Calculated properties

[r2SCAN ΔSCF] beta-Ga2O3 (C2/m, no. 12), In_Ga–O_i, charge -2, on the O site with 3 Ga at 1.84 to 1.94 Å and the Ga site with 6 O at 1.94 to 2.07 Å, atom: O with 2 Ga at 1.93 to 1.95 Å, 1 In at 2.16 Å and 2 O at 2.40 to 2.46 Å, part of the defect (remark: such values missed their lab check): O 1s BE shift referenced to the mean over O sites in the pristine host = -2.41 eV, O 1s BE shift due to initial-state effects, relative to the pristine bulk value averaged over O sites = -2.16 eV, screening contribution to the O 1s binding-energy shift vs. the oxygen site average in the pristine crystal = -0.25 eV
[PBEsol ΔSCF on HSE06 geometries] amorphous ZrO2 on amorphous Al2O3, O atom (bonded to 3 Zr at 2.03 to 2.19 Å; 2.3 Å from the defect's centre; 1.5 Å into the amorphous ZrO2 from the interface) at an O vacancy (charge 0; 0.1 Å into the amorphous Al2O3 from the interface) in a stack (remark: atoms' shifts narrowly missed their lab check; one small model of the interface): ΔE_B(O 1s) relative to the same atom in the defect-free system = 0.16 eV, O 1s ΔBE, initial-state part (with defect minus without, same atom) = 0.18 eV, screening part of the defect-induced O 1s core-level shift (same atom, with vs. without the defect) = -0.02 eV